{"compound": "Co solute atom at the Σ3 (112) symmetric tilt grain boundary about [1-10] in fcc Cu", "system": "solute concentration at the boundary of 1 atom/0.63 nm²", "method": "GGA-PBEsol", "remark": "the same calculation in r2SCAN missed its lab check", "E_seg at the most favorable segregation site, relative to a substitutional site in bulk Cu (negative if bound) [eV]": 0.05}